Calculated properties

* thermal ALD cycle Ir(CH2CHCH2)(CO)3 / purge / O3 / purge for Ir on Ir(100), doses: 10 Pa for 2 s then 100 Pa for 10 s, with 5 s purges: a mean-field microkinetic model on RPBE//rev-vdW-DF2 (worse than guessing on published processes) (remark: this model missed its lab check; the precursor already loosens a ligand as it lands; the model has no sink for the precursor's carbon, so any that stays limits growth; etching; that may be false, as this functional puts deposition too far uphill; etching may be this functional's error) net Ir growth per cycle (200 °C) -1.5e+07 atoms/nm², net Ir growth per cycle (300 °C) -1.2e+07 atoms/nm², net Ir growth per cycle (400 °C) -1e+07 atoms/nm²